Computed values

We ran r²SCAN on Al1 Ga4 In3 Mn4 [Imm2] (remark: not the ground state; doubtful) and found that its bulk modulus K is 61 GPa.
We ran rVV10 on a neutral I vacancy (site 1 of 2) in I [P2/c] (32-atom cell, from the pure elements) and found that its E_f is 0.65 eV.
We ran HSE on ordered Sn0.5Si0.5 [P21] and found that its absorption edge at α = 10 μm⁻¹ is 1.461 eV, its power reflection coefficient at 589 nm is 56.88 %, its refractive index at 589 nm is 6.231, its optical constant k at λ = 589 nm is 2.348, its refractive index at 193 nm is 0.873 and its optical constant k at λ = 193 nm is 2.587.
When neutral interstitial carbon (C_i) in Cu1 Se8 Ti4 [I-4m2] (26-site supercell, all Δμ = 0 relative to the elemental phases) is calculated with GGA-PBEsol, the E_f is 2.54 eV.
We ran r²SCAN on a (110)-oriented film of Cd1 Sb2 Sn1 (ca. 14 Å thick) and found that its IP is 4.76 eV.
When a (0001)-oriented film of In3 Ti4 (thickness ≈ 12 Å, indexed as {0001} in the underlying hexagonal cell, Zn substituted for the outermost In) is calculated with HISS, the N(E) within ~0.2 eV of E_F is 0.497 states/eV per atom.
When a neutral Sr vacancy in Sr2Ag2ZrS5 [C2/m] (30-atom cell) is calculated with r²SCAN, the calculated largest gap near E_F is 0.863 eV and the calculated HOMO-LUMO gap is 0.033 eV.
We ran GGA-PBEsol on a (110)-oriented Cl6 K1 V1 surface [F-43m] (film 6.8 angstroms in thickness) and found that its EA is 6.22 eV.
We ran HSE on a (110)-oriented Be1 S2 Zn1 surface [I-42d] (film 3.6 angstroms in thickness) and found that its calculated smallest valence-to-conduction band gap at the same k-point is 4.885 eV.
When a (10-10)-oriented Au1 Ge2 In3 Yb3 surface [P-62m] (film 6.3 angstroms in thickness) is calculated with r²SCAN, the ⟨d_NN⟩ is 2.864 Å, the film thickness t from the outermost nuclear positions is 5.105 Å and the closest atom–atom distance is 2.753 Å.
We ran HSE on Al1 Ga2 Zr6 [P-62m] and found that its calculated bandgap energy is 0.00 eV.
We ran r²SCAN+D3(BJ)-ATM on substitutional germanium on the gallium site (GeGa) (site 2 of 2) in ordered Ga0.75Al0.25P [I-42m] (1/15 substitution) and found that its ΔE_sub is 2.02 eV.
We ran LDA on substitutional copper on the aluminum site (CuAl) in Al2 Ge1 Ni5 [C2/m] (1/8 substitution) (remark: doubtful: it includes the strain energy of another functional's geometry) and found that its ΔE_sub is 0.73 eV.
When substitutional cobalt on the silver site (CoAg) in Ag1 Al1 S2 [P3m1] (1/9 substitution) is calculated with LDA, the total magnetization of the cell is 2 μ_B and the largest single-site spin moment (m_max) is 1.893 μ_B.
When a neutral carbon-on-silicon antisite (CSi) (4-fold site) in C3 Si5 [I-42m] (supercell of 32 atoms, under carbon-rich conditions) is calculated with SevenNet-0 (machine-learned potential), the E_f is -2.00 eV.
We ran GGA-PBEsol on a (100)-oriented film of Au8 Pd2 Y1 (ca. 7 Å thick, in the ordered crystal's own setting, outermost Au sites occupied by Ag) and found that its work function is 4.68 eV.